First-principles data

Task: estimate the r2SCAN result for tetragonal Pd$_{12}$InSb$_3$ (No. 123).
Answer: cell volume per atom 16 A^3/atom

Task: estimate the r2SCAN result for rhombohedral InAlO$_2$ (No. 166).
Answer: density of states at the Fermi level 0.001 per eV per atom

Task: estimate the r2SCAN with spin–orbit coupling result for Fe3PtAs4 (Pm).
Answer: MCA constant 1.20 MJ/m³, magnetic anisotropy energy (MAE) 0.31 meV per magnetic atom, magnetic anisotropy field H$_K$ 14 T, magnetic hardness parameter 5.85, upper limit of the energy product 9 kJ/m³ and total spin magnetisation (μ₀M_spin) 0.21 T

Task: estimate the r2SCAN result for TlIn3S5 (C2/m).
Answer: band-gap shift per unit pressure -14.4 meV/GPa, calculated volume deformation potential of the band gap a$_V$ 0.51 eV, calculated rate of change of the minimum vertical gap with the natural logarithm of volume -0.07 eV and bulk modulus under hydrostatic loading 35.5 GPa

Task: estimate the r2SCAN result for La2Pd4Ga3 (Cmce).
Answer: ρλ figure of merit along the worst transport axis 25.9 ×10⁻¹⁶ Ω m²

Q: What does r2SCAN+U give for orthorhombic RbAlCrF$_6$ (No. 74)?
A: The hole mass along the a-axis is 48 m0.

Q: What does r2SCAN give for orthorhombic Cs$_2$TiO(P$_2$O$_7$) (No. 19)?
A: The energy above hull (E$_{hull}$) is 5 meV atom⁻¹, the cohesive energy (E$_{coh}$) is 5.41 eV per atom and the mass per unit volume is 3.58 g/cc.

Q: What does r2SCAN+rVV10 give for monoclinic CuAmBr$_6$ (No. 12)?
A: The net magnetic moment μ is 0.5 μB/atom.

Q: What does r2SCAN+rVV10 give for Ba2LaAl2Sb4 (C2/m)?
A: The imaginary part of the interband dielectric function at 3 eV is 14 and the imaginary part of the interband dielectric function at 5 eV is 9.0.

Task: estimate the r2SCAN result for tetragonal La$_2$Ni$_4$IrSb$_3$ (No. 115).
Answer: nearest-neighbour bond length d(Ni–Ir) 2.51 angstrom, nearest-neighbour bond length d(Ni–Sb) 2.51 angstrom and nearest-neighbour bond length d(La–Sb) 3.33 angstrom

Q: What does r2SCAN give for tetragonal Ba$_2$Pd$_4$GeAs$_3$ (No. 115)?
A: The L* value is 77, the a* is 1, the CIELAB yellow-blue coordinate b* is 36 and the C*$_{ab}$ is 36.

Q: What does r2SCAN give for orthorhombic EuPtIn (No. 62)?
A: The incompressibility is 81 GPa.

Task: estimate the r2SCAN+U result for monoclinic SrMn$_6$O$_{12}$ (No. 12).
Answer: band-gap shift per unit pressure -3.0 meV/GPa, calculated volume deformation potential of the band gap a$_V$ 0.38 eV, log-log slope of magnetic moment versus volume 0.29 and bulk modulus under hydrostatic loading 125 GPa

Task: estimate the r2SCAN result for orthorhombic Cu$_3$Au$_2$Ge (No. 65).
Answer: nearest-neighbour bond length d(Cu–Ge) 2.62 angstrom and nearest-neighbour bond length d(Cu–Au) 2.67 angstrom

Q: What does r2SCAN give for orthorhombic La$_2$FeNiSi$_4$ (No. 38)?
A: The incompressibility is 104 GPa.

Q: What does r2SCAN give for orthorhombic Ba$_2$RhPtSn$_4$ (No. 38) (remark: metallic, and in good metals electrons carry most of the heat)?
A: The Pugh ratio (K/G) is 2.46, the longitudinal sound velocity is 3.38 km s⁻¹, the shear wave velocity is 1.74 km s⁻¹, the average acoustic velocity is 1.95 km s⁻¹, the θ$_D$ is 193 K and the κ$_L$,min is 0.42 W/m·K.